We ran rMS-RPBEl on KLi2LuSb2(11-20) surface (space group P-3m1, trigonal) (6.9 Å film) and found that its ionization energy is 3.5 eV.
When ordered LiTe0.5S1.5(001) surface (space group P21/c, monoclinic) (7.7 Å film) is calculated with r²SCAN, the ionization energy is 5.8 eV.
When the (11-20) surface of La2CoRhO6 (space group R-3) (11.2 Å film) is calculated with r²SCAN, the ionization energy is 5.1 eV.
We ran r²SCAN on ordered In0.5Ga0.5Sb(110) surface (space group Pmc21, orthorhombic) (11.6 Å film) and found that its ionization energy is 4.7 eV.
When the (100) surface of Cs2ZnSnTe4 (space group I-42m) (18.0 Å film) is calculated with HSE06, the ionization energy is 5.7 eV.
When ordered Sn0.25Ge0.75(11-20) surface (space group R3m, rhombohedral) (4.2 Å film, hydrogen-capped) is calculated with PBEsol, the ionization energy is 4.9 eV.
When a 2D form of ordered Hf0.25Zr0.75S2 (space group P2/m, monoclinic) (2 layers) is calculated with r²SCAN+D3(BJ), the ionization energy is 6.7 eV.
We ran PBEsol on the (001) surface of K2CdGeSe4 (space group I-42m) (16.9 Å film) and found that its ionization energy is 5.4 eV.
When the (001) surface of ZrSi2O6 (space group C2/c) (7.6 Å film) is calculated with r²SCAN+rVV10, the ionization energy is 6.9 eV.
When Ba2CdP2(110) surface (space group Cmc21, orthorhombic) (12.9 Å film) is calculated with HSE06, the ionization energy is 2.8 eV.
When a 2D form of SnHfSe3 (space group P21/m, monoclinic) (1 layer) is calculated with r²SCAN+rVV10, the ionization energy is 5.2 eV.
We ran HSE12 on ScSeS(100) surface (space group P-1, triclinic) (7.4 Å film) and found that its ionization energy is 5.1 eV.